DFT results

We ran PBEsol+D3(BJ) on Ca6 Cd2 N1 (Fm-3m) (+1% biaxial strain in the (111) plane) and found that its D(E) averaged from about 0.2 eV below to about 0.2 eV above EF is 0.830 states/eV per atom.
When C3 Ta4 (R-3m) (on the lattice of Hf4C3) is calculated with r2SCAN, the D(E) averaged from about 0.2 eV below to about 0.2 eV above EF is 0.273 states/eV per atom, the GH is 119.1 GPa, the VRH Young's modulus is 277.4 GPa, the elastic stiffness c11 is 342.4 GPa, the elastic stiffness c12 is 65.20 GPa and the elastic stiffness c13 is 43.54 GPa.